DFT results

Within r²SCAN+U, BaVF6 (space group P-1) is found to have a bulk modulus of 41 GPa.
Within r2SCAN meta-GGA, FeRh5Al6 (space group Immm) is found to have a bulk modulus of 202 GPa.